[PBEsol at r2SCAN's lattice] Cd1 Te1, defect pair of an In substitutional on Cd and a Cl substitutional on Te (In_{Cd}–Cl_{Te}), trigonal C_3v center, charge q = 0: mean Cl–Cd distance over 3 neighbors of the defect Cl atom in a 64-site cell with one k-point = 2.769 angstrom